DFT results

| formula | symmetry | system | method | result |
|---|---|---|---|---|
| LaFeNb2O7Cl | P4/mmm | - | PBEsol+DMFT | largest screened d-shell local moment in the paramagnetic phase 3.836 μ_B; instantaneous d-shell moment (maximum over sites) 3.863 μ_B |
| cubic TaIrCo4 | F-43m | - | PBEsol+DMFT | largest screened d-shell local moment in the paramagnetic phase 0.522 μ_B; instantaneous d-shell moment (maximum over sites) 1.518 μ_B; quasiparticle mass enhancement 1.707 |
| CrNi | Pm-3m | - | PBEsol+DMFT | largest screened d-shell local moment in the paramagnetic phase 3.323 μ_B; instantaneous d-shell moment (maximum over sites) 3.616 μ_B |
| orthorhombic Pt6FeCo5 | Immm | in the unit cell of Mn6FeCo5 | PBEsol+DMFT | largest screened d-shell local moment in the paramagnetic phase 2.251 μ_B; instantaneous d-shell moment (maximum over sites) 2.564 μ_B |
| hexagonal Mn2Ge | P6_3/mmc | -1% axial strain in the [0001] direction | PBEsol+DMFT | largest screened d-shell local moment in the paramagnetic phase 2.632 μ_B; instantaneous d-shell moment (maximum over sites) 3.016 μ_B |
| tetragonal TiTaGe | P4/nmm | - | PBEsol+DMFT | largest screened d-shell local moment in the paramagnetic phase 0.141 μ_B; instantaneous d-shell moment (maximum over sites) 1.637 μ_B; quasiparticle mass enhancement 1.134 |
| cubic MoNi3 | Pm-3n | - | PBEsol+DMFT | largest screened d-shell local moment in the paramagnetic phase 0.092 μ_B; instantaneous d-shell moment (maximum over sites) 1.797 μ_B; quasiparticle mass enhancement 1.256 |
| cubic MnAl | Pm-3m | - | PBEsol+DMFT | largest screened d-shell local moment in the paramagnetic phase 1.969 μ_B; instantaneous d-shell moment (maximum over sites) 2.573 μ_B; quasiparticle mass enhancement 4.317 |